DFT results

When CdFeF4 [I41/amd] is calculated with r²SCAN+U, the net magnetic moment μ is 0.00 μ_B/atom. We ran r2SCAN on Na2ScSbS4 [P2/m] and found that its net magnetic moment μ is 0.00 μ_B/atom. When CsTl2BiBr6 [P2_1, monoclinic] is calculated with r²SCAN+rVV10, the net magnetic moment μ is 0.00 μ_B/atom. We ran HSE06 on cubic Ag2O and found that its net magnetic moment μ is 0.00 μ_B/atom.